DFT results

DFT (PBEsol) run on Ga₀.₇₅Sc₀.₂₅N in the layered hexagonal phase constrained flat, with anion-site O at 6.25% and compensating cation vacancies at 2.08% of cation sites, stress-free, one quasi-random Ga35Sc12N45O3 cell (remark: not checked against measurements) finished: energy referenced to the wurtzite polymorph = 224.9 meV per formula unit
r2SCAN+rVV10 run on ZB AlN containing 8.33% magnesium and 8.33% zirconium (cation basis), stress-free, one quasi-random Al40Mg4Zr4N48 cell (remark: not checked against measurements) finished: energy referenced to the wurtzite polymorph = 55.6 meV per formula unit